Computed values

Li₂Rh (space group R32) by r2SCAN meta-GGA → net magnetic moment 0.00 μB per atom
Zn₂Ti₃O₈ (space group P-1), gap: G0W0, wavelength: 589, thickness: 500 by an independent-particle absorption spectrum (r2SCAN, shifted to G0W0's gap) → calculated height of the onset of absorption above the band gap 0.08 eV, refractive index at 589 nm 2.21, birefringence at 589 nm 0.221
Sc₄PdAu₅ (space group P4/mmm) by r2SCAN meta-GGA → net magnetic moment 0.00 μB per atom
SrAc₂MoO₆ (space group P2₁/c) by r2SCAN meta-GGA → net magnetic moment 0.00 μB per atom